Simulation summary

With r2SCAN+rVV10 with HSE06 band edges, we obtain for a vanadium-on-Bi substitution in rhombohedral bismuth telluride (in the growth that favours it most, with chemical potentials relative to the elements of -0.91 eV for V and -0.11 eV for Bi) (remark: not checked against measurements) a defect formation energy of the +2 charge state for E<sub>F</sub> at the valence band edge of 1.18 eV, a defect formation energy of the 0 charge state for E<sub>F</sub> at the valence band edge of 0.68 eV, a defect formation energy of the -1 charge state for E<sub>F</sub> at the valence band edge of 0.99 eV and a midgap formation energy of 0.56 eV.
Calculations on interstitial Co in cubic ordered Ga<sub>0.25</sub>Al<sub>0.75</sub>P [#215] (an ordered alloy, in the growth that favours it most, with chemical potentials relative to the elements of -0.33 eV for Co) with r2SCAN with HSE06 band edges (remark: a lower state may be missing; an unsure finite-size correction; not checked against measurements) yield a defect formation energy of the +3 charge state for E<sub>F</sub> at the valence band edge of 1.33 eV.
Calculations on a Rh-on-Ce substitution in ceria (CeO<sub>2</sub>) (with the pure elements as reservoirs) with HSE (remark: a hybrid suits this metal reservoir poorly; not checked against measurements) yield a defect formation energy of the -1 charge state for E<sub>F</sub> at the valence band edge of 13.71 eV, a defect formation energy of the -2 charge state for E<sub>F</sub> at the valence band edge of 15.98 eV and a defect formation energy of the -3 charge state for E<sub>F</sub> at the valence band edge of 18.90 eV.
Calculations on Se on As's site in In3AlAs4 [P-43m] (an ordered alloy, in the growth that favours it most, with chemical potentials relative to the elements of -1.12 eV for Se and -0.42 eV for As) with r2SCAN+rVV10 with HSE06 band edges (remark: not checked against measurements) yield a defect formation energy of the +1 charge state for E<sub>F</sub> at the valence band edge of -0.52 eV and a midgap formation energy of 0.00 eV.
With r2SCAN with HSE06 band edges, we obtain for a Ca-on-Al substitution in cubic ordered Ga<sub>0.75</sub>Al<sub>0.25</sub>P [#215] (an ordered alloy, in the growth that favours it most, with chemical potentials relative to the elements of -2.4 eV for Ca and -1.25 eV for Al) (remark: not converged with the cell's size; not checked against measurements) a defect formation energy of the -1 charge state for E<sub>F</sub> at the valence band edge of 3.50 eV and a midgap formation energy of 2.35 eV.
With r2SCAN with HSE06 band edges, we obtain for a S-on-O substitution in orthorhombic ordered Mg<sub>0.5</sub>Zn<sub>0.5</sub>O [#26] (an ordered alloy, on the 2a site with 2 Mg + 2 Zn neighbours at a mean 1.98 Å, in the growth that favours it most, with chemical potentials relative to the elements of -0.7 eV for S and -2.02 eV for O) (remark: the host itself is unstable; the chemical potentials are unsure; not checked against measurements) a defect formation energy of the +2 charge state for E<sub>F</sub> at the valence band edge of 0.11 eV, a defect formation energy of the +1 charge state for E<sub>F</sub> at the valence band edge of 0.51 eV, a defect formation energy of the 0 charge state for E<sub>F</sub> at the valence band edge of 1.39 eV and a midgap formation energy of 1.39 eV.
Calculations on a Ge-on-S substitution in galena (lead sulfide) (with the pure elements as reservoirs) with HSE (remark: not checked against measurements) yield a defect formation energy of the +2 charge state for E<sub>F</sub> at the valence band edge of 3.25 eV.
Calculations on interstitial Mg in luzonite Ga3AlAs4 [P-43m] (an ordered alloy, in the growth that favours it most, with chemical potentials relative to the elements of -0.72 eV for Mg) with r2SCAN with HSE06 band edges (remark: a lower state may be missing; the guest may have taken a host atom's site; not checked against measurements) yield a defect formation energy of the 0 charge state for E<sub>F</sub> at the valence band edge of 2.60 eV.
With r2SCAN with HSE06 band edges + a polaron self-interaction correction, we obtain for a K-on-Mg substitution in cubic ordered Mg<sub>0.125</sub>Zn<sub>0.875</sub>Se [#216] (an ordered alloy, in the growth that favours it most, with chemical potentials relative to the elements of -2.18 eV for K and -2.81 eV for Mg) (remark: not converged with the cell's size; not checked against measurements) a defect formation energy of the 0 charge state for E<sub>F</sub> at the valence band edge of 2.42 eV.
With HSE, we obtain for a Pd-on-Al substitution in monoclinic ordered Ga<sub>0.125</sub>Al<sub>0.875</sub>N [#8] (an ordered alloy, on the 2a site with 4 N neighbours at a mean 1.90 Å, with the pure elements as reservoirs) (remark: a hybrid suits this metal reservoir poorly; not checked against measurements) a defect formation energy of the -2 charge state for E<sub>F</sub> at the valence band edge of 13.11 eV and a defect formation energy of the -3 charge state for E<sub>F</sub> at the valence band edge of 17.45 eV.
Calculations on Ir on In's site in InAlP2 [P-4m2] (in the growth that favours it most, with chemical potentials relative to the elements of -1.21 eV for Ir and -0.12 eV for In) with r2SCAN with HSE06 band edges (remark: an unsure finite-size correction; not checked against measurements) yield a defect formation energy of the -3 charge state for E<sub>F</sub> at the valence band edge of 9.10 eV.
With r2SCAN+rVV10 with HSE06 band edges, we obtain for a Ti-on-As substitution in monoclinic arsenic telluride (on the 4i site with 6 Te neighbours at a mean 2.87 Å, in the growth that favours it most, with chemical potentials relative to the elements of -2.48 eV for Ti and 0 eV for As) (remark: the defect may not keep this charge in a larger cell; not checked against measurements) a defect formation energy of the -2 charge state for E<sub>F</sub> at the valence band edge of 2.52 eV.
With r2SCAN with HSE06 band edges, we obtain for interstitial Au in alpha-TeO2 [P41212] (in the growth that favours it most, with chemical potentials relative to the elements of 0 eV for Au) (remark: a lower state may be missing; an unsure finite-size correction; not checked against measurements) a defect formation energy of the +3 charge state for E<sub>F</sub> at the valence band edge of -1.33 eV.
Calculations on interstitial Ta in cubic ordered AlSb<sub>0.75</sub>As<sub>0.25</sub> [#215] (an ordered alloy, in the growth that favours it most, with chemical potentials relative to the elements of -0.44 eV for Ta) with r2SCAN+rVV10 with HSE06 band edges (remark: a lower state may be missing; an unsure finite-size correction; not checked against measurements) yield a defect formation energy of the +4 charge state for E<sub>F</sub> at the valence band edge of 2.73 eV and a defect formation energy of the +3 charge state for E<sub>F</sub> at the valence band edge of 2.05 eV.
With r2SCAN with HSE06 band edges, we obtain for interstitial Pt in magnesium aluminate spinel [#227] (in the growth that favours it most, with chemical potentials relative to the elements of 0 eV for Pt) (remark: a lower state may be missing; an unsure finite-size correction; not checked against measurements) a defect formation energy of the +5 charge state for E<sub>F</sub> at the valence band edge of -2.13 eV and a defect formation energy of the +3 charge state for E<sub>F</sub> at the valence band edge of -0.47 eV.
Calculations on interstitial Pd in wurtzite InN [P63mc] (with chemical potentials relative to the elements of -1.53 eV for Pd) with r2SCAN with HSE06 band edges (remark: an unsure finite-size correction; a lower state may be missing; the defect may not keep this charge in a larger cell; not checked against measurements) yield a defect formation energy of the +4 charge state for E<sub>F</sub> at the valence band edge of 4.17 eV and a defect formation energy of the +3 charge state for E<sub>F</sub> at the valence band edge of 3.71 eV.
Calculations on a Na-on-In substitution in cubic ordered In<sub>0.25</sub>Al<sub>0.75</sub>As [#215] (an ordered alloy, in the growth that favours it most, with chemical potentials relative to the elements of -0.92 eV for Na and -0.66 eV for In) with r2SCAN with HSE06 band edges + a polaron self-interaction correction (remark: not converged with the cell's size; not checked against measurements) yield a defect formation energy of the -1 charge state for E<sub>F</sub> at the valence band edge of 3.16 eV.
Calculations on interstitial Ti in cristobalite-like germanium diselenide [#122] (in the growth that favours it most, with chemical potentials relative to the elements of -3.09 eV for Ti) with r2SCAN+rVV10 with HSE06 band edges (remark: a lower state may be missing; not checked against measurements) yield a defect formation energy of the +2 charge state for E<sub>F</sub> at the valence band edge of 0.40 eV, a defect formation energy of the +1 charge state for E<sub>F</sub> at the valence band edge of 1.57 eV, a defect formation energy of the 0 charge state for E<sub>F</sub> at the valence band edge of 2.82 eV, a defect formation energy of the -1 charge state for E<sub>F</sub> at the valence band edge of 4.39 eV, a defect formation energy of the -2 charge state for E<sub>F</sub> at the valence band edge of 6.30 eV and a defect formation energy of the -3 charge state for E<sub>F</sub> at the valence band edge of 8.45 eV.
Calculations on interstitial Fe in ordered Hf<sub>0.5</sub>Zr<sub>0.5</sub>O<sub>2</sub> [#4] (an ordered alloy, with the pure elements as reservoirs) with HSE (remark: a lower state may be missing; an unsure finite-size correction; a hybrid suits this metal reservoir poorly; not checked against measurements) yield a defect formation energy of the +5 charge state for E<sub>F</sub> at the valence band edge of -6.61 eV.
Calculations on C on F's site in α-AlF3 [R-3c] (with the pure elements as reservoirs) with HSE (remark: an unsure finite-size correction; not checked against measurements) yield a defect formation energy of the +5 charge state for E<sub>F</sub> at the valence band edge of -6.62 eV.
With r2SCAN+rVV10 with HSE06 band edges, we obtain for a Ti-on-Sb substitution in monoclinic BiSbTe<sub>3</sub> [#10] (an ordered alloy, in the growth that favours it most, with chemical potentials relative to the elements of -2.07 eV for Ti and 0 eV for Sb) (remark: an unsure finite-size correction; not checked against measurements) a defect formation energy of the +1 charge state for E<sub>F</sub> at the valence band edge of 0.33 eV, a defect formation energy of the 0 charge state for E<sub>F</sub> at the valence band edge of 0.69 eV, a defect formation energy of the -1 charge state for E<sub>F</sub> at the valence band edge of 1.36 eV and a midgap formation energy of 0.63 eV.
With r2SCAN with HSE06 band edges, we obtain for interstitial Mo in cubic ordered AlSb<sub>0.125</sub>As<sub>0.875</sub> [#216] (an ordered alloy, in the growth that favours it most, with chemical potentials relative to the elements of -0.16 eV for Mo) (remark: a lower state may be missing; not checked against measurements) a defect formation energy of the +2 charge state for E<sub>F</sub> at the valence band edge of 1.74 eV, a defect formation energy of the +1 charge state for E<sub>F</sub> at the valence band edge of 2.04 eV, a defect formation energy of the 0 charge state for E<sub>F</sub> at the valence band edge of 3.00 eV and a midgap formation energy of 2.86 eV.
Calculations on a Na-on-Zr substitution in orthorhombic zirconia (ZrO<sub>2</sub>) [#29] (in the growth that favours it most, with chemical potentials relative to the elements of -2.29 eV for Na and -8.99 eV for Zr) with r2SCAN with HSE06 band edges (remark: not checked against measurements) yield a defect formation energy of the +1 charge state for E<sub>F</sub> at the valence band edge of 3.69 eV.
Calculations on a Bi-on-La substitution in hexagonal lanthanum oxide (with the pure elements as reservoirs) with HSE (remark: a hybrid suits this metal reservoir poorly; not checked against measurements) yield a defect formation energy of the -2 charge state for E<sub>F</sub> at the valence band edge of 13.92 eV.
Calculations on interstitial Mn in cubic boron nitride (in the growth that favours it most, with chemical potentials relative to the elements of -0.11 eV for Mn) with r2SCAN with HSE06 band edges (remark: a lower state may be missing; not checked against measurements) yield a defect formation energy of the +1 charge state for E<sub>F</sub> at the valence band edge of 9.13 eV, a defect formation energy of the 0 charge state for E<sub>F</sub> at the valence band edge of 14.01 eV, a defect formation energy of the -1 charge state for E<sub>F</sub> at the valence band edge of 19.11 eV, a defect formation energy of the -2 charge state for E<sub>F</sub> at the valence band edge of 25.34 eV and a midgap formation energy of 12.03 eV.
Calculations on a N-on-Se substitution in rhombohedral bismuth selenide [#166] (on the 6c site with 3 Bi neighbours at a mean 2.85 Å, in the growth that favours it most, with chemical potentials relative to the elements of -1.03 eV for N and -0.73 eV for Se) with r2SCAN+rVV10 with HSE06 band edges (remark: not checked against measurements) yield a defect formation energy of the +5 charge state for E<sub>F</sub> at the valence band edge of 3.82 eV, a defect formation energy of the -1 charge state for E<sub>F</sub> at the valence band edge of 3.56 eV and a midgap formation energy of 3.16 eV.
With r2SCAN+rVV10 with HSE06 band edges + a hydrogenic model with r2SCAN's band mass, we obtain for a Sc-on-Ge substitution in triclinic ordered GeSe<sub>0.25</sub>S<sub>0.75</sub> [#2] (an ordered alloy, on the 2i site with 3 S neighbours at a mean 2.44 Å, in the growth that favours it most, with chemical potentials relative to the elements of -4.65 eV for Sc and 0 eV for Ge) (remark: not checked against measurements) a defect formation energy of the 0 charge state for E<sub>F</sub> at the valence band edge of 2.44 eV.
With r2SCAN+rVV10 with HSE06 band edges, we obtain for interstitial Ag in monoclinic arsenic triselenide [#14] (in the growth that favours it most, with chemical potentials relative to the elements of -0.11 eV for Ag) (remark: a lower state may be missing; not checked against measurements) a defect formation energy of the +1 charge state for E<sub>F</sub> at the valence band edge of -0.52 eV, a defect formation energy of the -1 charge state for E<sub>F</sub> at the valence band edge of 2.78 eV and a midgap formation energy of 0.48 eV.
Calculations on a Sc-on-In substitution in zinc-blende indium antimonide (in the growth that favours it most, with chemical potentials relative to the elements of -2.27 eV for Sc and -0.41 eV for In) with r2SCAN+rVV10 with HSE06 band edges (remark: an unsure finite-size correction; not checked against measurements) yield a defect formation energy of the 0 charge state for E<sub>F</sub> at the valence band edge of 1.27 eV and a midgap formation energy of 1.27 eV.
With r2SCAN with HSE06 band edges, we obtain for B on O's site in ZrSiO4 [I41/amd] (in the growth that favours it most, with chemical potentials relative to the elements of -0.16 eV for B and -4.3 eV for O) (remark: not checked against measurements) a defect formation energy of the +3 charge state for E<sub>F</sub> at the valence band edge of -6.45 eV, a defect formation energy of the +2 charge state for E<sub>F</sub> at the valence band edge of -2.91 eV, a defect formation energy of the +1 charge state for E<sub>F</sub> at the valence band edge of 0.89 eV, a defect formation energy of the 0 charge state for E<sub>F</sub> at the valence band edge of 5.42 eV, a defect formation energy of the -1 charge state for E<sub>F</sub> at the valence band edge of 9.96 eV and a defect formation energy of the -2 charge state for E<sub>F</sub> at the valence band edge of 15.24 eV.